Simulation summary

Calculations on the intermetallic Pd2Au2Ag3 (110) surface (space group C2/m, No. 12) (7.3 Å film) with LDA (remark: doubtful: it includes the strain energy of another functional's geometry) yield a surface energy per unit area of 1.7 J m⁻².
Calculations on the intermetallic Y3Zn2Ga (110) surface (space group P4/mmm, No. 123) (9.9 Å film) with r2SCAN yield a surface energy per unit area of 1.2 J m⁻².
With LDA, we obtain for the (100) face of zirconium tungsten silicide (ZrWSi) (space group Pnma, No. 62) (10.4 Å film) (remark: doubtful: it includes the strain energy of another functional's geometry) a surface energy per unit area of 3.3 J m⁻².
Calculations on the (010) surface of Ga2SSe2 (space group Cm) (9.4 Å film) with PET-OMat-S+D3(BJ) (machine-learned potential) yield a surface energy per unit area of 0.5 J m⁻².
With BEEF-vdW, we obtain for the (0001) surface of La2Pt6Zn (space group P-3m1) (12.1 Å film) (remark: doubtful: it includes the strain energy of another functional's geometry) a surface energy per unit area of 0.8 J m⁻².
Calculations on the intermetallic Co2Zn2Ga (100) surface (space group P4/mbm, No. 127) (5.9 Å film) with PBEsol yield a surface energy per unit area of 2.0 J m⁻².
With MACE-MPA-0 (machine-learned potential), we obtain for the (11-20) face of cesium yttrium manganese bromide (CsYMnBr6) (space group P312, No. 149) (7.0 Å film) a surface energy per unit area of 0.1 J m⁻².
Calculations on the (010) surface of Mn2Pt6Ni (space group Fmmm) (11.3 Å film) with PBEsol (remark: not the ground state) yield a surface energy per unit area of 1.9 J m⁻².
With SCAN+rVV10, we obtain for the CrB-type niobium monoboride (100) surface (space group Cmcm, No. 63) (9.8 Å film) (remark: doubtful: it includes the strain energy of another functional's geometry) a surface energy per unit area of 4.2 J m⁻².
Calculations on the intermetallic Ta7Nb (100) surface (space group I4/mmm, No. 139) (7.0 Å film) with MACE-MPA-0 (machine-learned potential) yield a surface energy per unit area of 2.2 J m⁻².
With LDA+U, we obtain for the (110) face of cesium sodium chromium fluoride (Cs2NaCrF6) (space group Fm-3m, No. 225) (12.2 Å film) (remark: doubtful: it includes the strain energy of another functional's geometry) a surface energy per unit area of 0.6 J m⁻².
With PET-OMat-S (machine-learned potential), we obtain for the (11-20) surface of InGa3P3Sb (space group P3m1) (10.1 Å film) a surface energy per unit area of 0.4 J m⁻².
With HSE06, we obtain for the (010) face of strontium tantalum fluoride (SrTaF7) (space group P2_1/m, No. 11) (3.6 Å film) a surface energy per unit area of 0.3 J m⁻².
Calculations on the (001) surface of TiCuSb (space group I4/mmm) (6.7 Å film) with HSE06 (remark: doubtful: it includes the strain energy of another functional's geometry) yield a surface energy per unit area of 0.9 J m⁻².
Calculations on the (110) face of yttrium aluminum silicide (YAlSi) (space group I4_1md, No. 109) (4.3 Å film) with PBEsol yield a surface energy per unit area of 1.3 J m⁻².
Calculations on the intermetallic PtAuAg2 (010) surface (space group C2/m, No. 12) (7.1 Å film) with PET-MAD-S 1.6 (machine-learned potential) yield a surface energy per unit area of 1.3 J m⁻².
Calculations on the (001) face of lithium manganese fluoride (LiMnF4) (space group P2_1/c, No. 14) (13.1 Å film) with PBEsol yield a surface energy per unit area of 0.3 J m⁻².
With PBEsol, we obtain for the (11-20) surface of MgYPt4Al2 (space group R-3m) (8.6 Å film) a surface energy per unit area of 1.5 J m⁻².
Calculations on the (10-11) face of barium gallium germanide (BaGa2Ge2) (space group P-3m1, No. 164) (10.0 Å film) with SevenNet-l3i5 (machine-learned potential) yield a surface energy per unit area of 0.3 J m⁻².
With r2SCAN+rVV10, we obtain for the intermetallic NbNiCuAl (110) surface (space group F-43m, No. 216) (4.2 Å film) a surface energy per unit area of 2.2 J m⁻².
With r2SCAN, we obtain for the (100) surface of Ag2Al (space group P4/nmm) (5.7 Å film) a surface energy per unit area of 0.9 J m⁻².
Calculations on the (010) surface of HgZn2SSe2 (space group Cm) (4.0 Å film) with HSE06 yield a surface energy per unit area of 0.2 J m⁻².
Calculations on the (010) surface of AuCuF6 (space group P21/c) (8.3 Å film) with HISS (remark: doubtful: it includes the strain energy of another functional's geometry) yield a surface energy per unit area of -0.1 J m⁻².
Calculations on the YSc2CuAl3Ge2 (010) surface (space group Amm2, No. 38) (11.8 Å film) with r2SCAN yield a surface energy per unit area of 1.2 J m⁻².
Calculations on the (110) surface of MnRh2Al (space group Fm-3m) (8.4 Å film) with PBEsol yield a surface energy per unit area of 2.3 J m⁻².
Calculations on the (010) face of hafnium nickel germanide (HfNiGe) (space group Pnma, No. 62) (3.8 Å film) with PBEsol yield a surface energy per unit area of 2.1 J m⁻².
With LDA, we obtain for the (010) face of scandium cobalt silicide (Sc3Co2Si4) (space group C2/m, No. 12) (7.8 Å film) (remark: doubtful: it includes the strain energy of another functional's geometry) a surface energy per unit area of 2.3 J m⁻².
With MS0, we obtain for the PbSbO2I (110) surface (space group P2_1/m, No. 11) (11.0 Å film) (remark: doubtful: it includes the strain energy of another functional's geometry) a surface energy per unit area of 0.3 J m⁻².
With PET-OMat-S (machine-learned potential), we obtain for the NdSeF (100) surface (space group P4/nmm, No. 129) (8.0 Å film) a surface energy per unit area of 0.6 J m⁻².
With WC, we obtain for the (0001) face of ytterbium aluminum germanide (YbAl2Ge2) (space group P-3m1, No. 164) (20.2 Å film) (remark: doubtful: it includes the strain energy of another functional's geometry) a surface energy per unit area of 0.9 J m⁻².
With WC, we obtain for the (11-20) face of strontium lanthanum zinc silicide (SrLaZn2Si2) (space group P-3m1, No. 164) (10.5 Å film) a surface energy per unit area of 1.4 J m⁻².
With MACE-MPA-0 (machine-learned potential), we obtain for the germanium(IV) oxide (010) surface (space group Pna2_1, No. 33) (7.2 Å film) a surface energy per unit area of 1.3 J m⁻².